Calculated properties

| formula | symmetry | case | method | remark | WF [eV] |
|---|---|---|---|---|---|
| AgF₂ (101) | I4/mcm, tetragonal | 11.1 Å thin film | r2SCAN+rVV10 | doubtful: the cells may differ in a second way, such as a distortion that only some of them made, so their differences needn't come from the stated change | 6.8 |
| MnP-type RhGe (001) | - | 6.5 Å thin film | r²SCAN | - | 4.7 |
| LaNb₂O₆ (110) | C2/m, monoclinic | 3.7 Å thin film | r²SCAN | - | 3.3 |
| Pd₇InGe₂ (100) | I4/mmm, tetragonal | 4.0 Å thin film | rev-vdW-DF2 | - | 4.8 |
| Pd₂AsTe (010) | P2₁/c, monoclinic | 16.1 Å thin film | r²SCAN | - | 5.1 |
| BaGaSbF (100) | P4/nmm, tetragonal | 4.8 Å thin film | r²SCAN | - | 3.6 |
| RhPdZnGa (110) | P4mm, tetragonal | 10.7 Å thin film | HSE12 | - | 4.8 |
| ZrPt5Zn4 | P4/mmm | (110) surface, 6.1 Å film | GGA-PBEsol | - | 4.6 |
| Ga₄NAs₂Sb (100) | I4̄2m, tetragonal | 11.0 Å thin film | r²SCAN | - | 4.9 |
| TaRu₃Co₂Al₄ (010) | Amm2, orthorhombic | 4.2 Å thin film | GGA-PBEsol | - | 4.7 |
| HfTi₂O | - | film, in (100) orientation,, ~9 Å thick, indexed on the ordered crystal's axes | r²SCAN | - | 4.0 |
| La₂SnSe₅ | - | film, in (100) orientation,, ~12 Å thick, indexed on the ordered crystal's axes | r²SCAN | doubtful | 5.4 |
| YAgCu (110) | I4mm, tetragonal | 7.5 Å thin film | HSE | - | 3.4 |
| ScPt₂Si₂ (100) | P4/nmm, tetragonal | 11.6 Å thin film | r²SCAN | - | 4.5 |
| Rb₂NiSb₂ (100) | Cmcm, orthorhombic | 11.0 Å thin film | r²SCAN | - | 2.9 |
| LaPtBN (100) | P4/nmm, tetragonal | 7.6 Å thin film | HSE | - | 3.0 |